Computed values

crystal  system  theory  remark  result
substrate-free HfO2 film 5 cation layers thick, cut parallel to the (111) plane of the non-polar Pbcn crystal  top and bottom surfaces each with 4 H2O added per 48 Å², Miller indices of the 4.9 × 5.7 × 5.2 Å cell  PBEsol on r2SCAN+rVV10 geometries  not checked against measurements  energy relative to the bulk monoclinic (P21/c) phase and free H2O at 0 K 7.6 meV per cation; energy of the crystal that it was cut from relative to the bulk monoclinic (P21/c) phase 133.1 meV per cation
AlH(CH3)2Cl(ads) → AlH(CH3)2(ads) + Cl(ads) on Al-terminated θ-phase CuAl2(001)  -  harmonic transition-state theory on rev-vdW-DF2  this method missed its lab check on barriers  log10 of the backward rate constant in s⁻¹ (300 °C, per site at unit coverages) 11.0
a free-standing (001) film of 6 cation layers cut from anatase (I41/amd) TiO2  2×2 cell, with 1 × (3 O replaced by 2 N) on each face per 57 Å² cell  one-shot HSE06 on r2SCAN+rVV10 orbitals and geometries  not checked against measurements; the k-mesh can miss a band edge  ionisation energy (mean of both faces) 7.20 eV
silanol-terminated SiO2 (α-cristobalite, (101) face) with 4.9 single ≡Si–OH sites per nm²  In atom (in Cl3HHfInO2; bonded to 2 O, and to 2 O of the surface) of the adsorbed product of the step In-O-H* + HfCl4 → In-O-HfCl3* + HCl (earlier: InMe3 binds at O-H and loses Me as CH4, then H2O replaces the grafted group's Me with OH, releasing CH4 (twice)), at a coverage of 0.61/nm²  r2SCAN ΔSCF on r2SCAN+rVV10 geometries  its lab check passed, but had no case like this; its calibration, in a metal, may not carry over; the product may have lower forms  core-level In 3d5/2 binding energy (from the vacuum level of the adsorbate-free surface, calibrated to one measured line) 451.45 eV